PbFBr in P4/nmm, (100) surface, 8.3 Å film by rev-vdW-DF2 => theoretical band gap 3.35 eV
InGa2Al2As5 in Cm, neutral Ga vacancy (site 2 of 2), 30-atom cell, from the pure elements by MACE-MPA-0 (machine-learned potential) => defect formation enthalpy ΔHf 2.76 eV